Calculations on PtRh2V3 [P4/mmm] with PET-MAD-S 1.6 (machine-learned potential) yield a volume of 13.6 Å³/atom.